Simulation summary

a single Ta adatom at a B step (with a triangular microfacet) of Pt(111) | transition-state theory on r2SCAN+rVV10 with PBEsol's prefactor (remark: this method missed its lab check on barriers; the adatom is metastable, as it's lower once it enters or rearranges the surface; the slab's magnetism may be an artefact; only a scale, as the barrier is under 3 kT) | rate per path of hopping on the terrace (400 °C): 1.7e+11 s⁻¹